First-principles data

Compound, Symmetry, System, Functional, Average volume per atom [A^3/atom]
nickel stannate (NiSnO3), #161, -, r²SCAN+U, 11.0
C3Mn4N, #215, -, r²SCAN, 10.5
InTeZn, #38, -, r²SCAN+rVV10, 27.6
As2IrMgSe6, #4, -, r²SCAN+rVV10, 22.9
Al2MgO6Si, #2, -, r²SCAN, 9.7
GeO4Pb, #13, -, r²SCAN, 11.3
FMoS4V, #12, -, r²SCAN+rVV10, 18.4
MgBe3C2, P63mc, -, r²SCANh, 8.4
AlNaO8V3, #166, -, r²SCAN+U, 10.9
Ag4S3Zn, #166, -, r²SCAN+rVV10, 18.5
ZrMoGa3, P63/mmc, -, r²SCAN, 17.9
Ga4GeTa2, #63, no spin, r²SCAN, 15.8